Calculated properties

formula  case  theory  remark  result
amorphous InGaZnO4 with 6.9 OH per nm²  C atom (in CH3O; bonded to 3 H and O) of reacted MeOH (split into CH3O (on Ga) and H (on O)), coverage 0.86 per nm²  r2SCAN+rVV10  one small patch, and a learned potential made the glass; the surface is metastable, as it has a lower form; other products may be lower  shortest bond length C-H 1.09 Å; longest bond length C-H 1.10 Å; bond length C-O 1.41 Å; height above the adsorbate-free surface's top heavy atom 1.3 Å
Cu dissolved interstitially in a-SiCN:H with 21% H  cell average, taking the minimum-energy configuration from each cell  PBEsol on r2SCAN geometries  not checked against measurements; the glass is a bond-switching model; the guest binds to a flaw of the glass in some cells; charge or spin leaves the guest in some cells  transition level above valence band (0/-1) 1.38 eV
clean (0001) facet of Ru  reaction BuPO3H2 → O2P(OH)Bu* + H* (by O-H scission; BuPO3H2 = butylphosphonic acid), A = 1.01 nm², P = 10 Pa  transition-state theory on rev-vdW-DF2//r2SCAN+rVV10  this method missed its lab check on sticking probabilities  log10 of the net rate per site in s⁻¹, ignoring competing reactions (150 °C) 4.3; log10 of the net rate per site in s⁻¹, ignoring competing reactions (250 °C) 4.3; log10 of the net rate per site in s⁻¹, ignoring competing reactions (350 °C) 4.3; log10 of the net rate per site in s⁻¹, ignoring competing reactions (450 °C) 4.2
silyl-transfer reaction SiH3I + SiH4 → Si2H6 + HI in the gas phase  -  ωB97X-D3(BJ)  -  reaction entropy at 298 K and 1 bar 4.6 J/(mol K); zero-point contribution to the reaction enthalpy -6.0 kJ/mol
bare Ru(0001) versus methylated amorphous SiO2 (a model of SiOCH), with 2.8 Si-CH3 and 1.4 OH per nm²  initial uptake of bis(cyclopentadienyl)ruthenium after the inhibitor bis(dimethylamino)dimethylsilane (100 Pa; a full layer wherever it stays), gas-phase precursor at a pressure of 10 Pa  transition-state theory on rev-vdW-DF2//r2SCAN+rVV10 (no better than guessing on published processes)  this method missed its lab check on sticking probabilities; first steps on ideal surfaces, not a film's selectivity; one patch of a glass that a learned potential made; the slab may have a lower form; this approach missed its lab check on selectivity; uptake on Ru(0001) may be too high  log10 of the uptake rate on Ru(0001) over that on SiOCH (150 °C) 17.5; log10 of the uptake rate on Ru(0001) over that on SiOCH (250 °C) 13.2; log10 of the uptake rate on Ru(0001) over that on SiOCH (350 °C) 10.3
the reaction Ni(CH2CHCH2)2* → Ni(CH2CHCH2)(CH2CHCH)* + H* on Al/Ni-terminated NiAl(110)  -  RPBE//rev-vdW-DF2  this method puts whole depositions too far uphill  reaction energy (each species adsorbed separately) -0.46 eV
conversion of H2O and In(OH)2(SbH2)(H2O) to In(OH)3(H2O) and SbH3 in an aqueous medium  purely implicit solvation in pure water, undissociated molecules at 1 M  LC-ωPBE-D3(BJ)/SMD//B3LYP-D4  checked against only a few measurements  Gibbs energy of reaction at 25 °C 48.9 kJ/mol
the gas-phase reaction Sn(dmp)2 → Sn(dmp) + dmp  dmp: 3-dimethylaminopropyl  PBE0-D3(BJ)  not checked against measurements  bond dissociation enthalpy at 298 K 251.9 kJ/mol; reaction entropy at 298 K and 1 bar 225 J/(mol K)